| Compound | Space group | Functional | Calculated minimum direct band gap [eV] |
|---|---|---|---|
| indium gallium aluminum nitride (InGaAl2N4) | I-4, #82 | HSE06@PBE | 3.104 |